Computed values

The (110) surface of Pb₄PdCs₃ [Pmmn] was studied in r²SCAN, where its surface energy σ equals 0.18 J m⁻².